RuRh2 [Immm] by r2SCAN meta-GGA → phonon-limited resistivity at 300 K 8 μΩ cm
MoRh₂ [Cmcm, No. 63], with the lattice vectors of MoPd₂ by r2SCAN meta-GGA → phonon-limited resistivity at 300 K 31 μΩ cm
VW₃ [Fm3̄m, No. 225] by DFT (PBEsol) → phonon-limited resistivity at 300 K 4 μΩ cm
ordered Ta₀.₅Nb₀.₅W [Pm, No. 6] by r2SCAN meta-GGA → phonon-limited resistivity at 300 K 8 μΩ cm
NbPdS2 [R-3m] by DFT (PBEsol) → phonon-limited resistivity at 300 K 44 μΩ cm
TaAg [P4/mmm] by DFT (PBEsol) → phonon-limited resistivity at 300 K 16 μΩ cm
Zr₆CSb [R3̄, No. 148] by DFT (PBEsol) → phonon-limited resistivity at 300 K 99 μΩ cm
Ta₂Cu [I4/mcm, No. 140] by DFT (PBEsol) → phonon-limited resistivity at 300 K 41 μΩ cm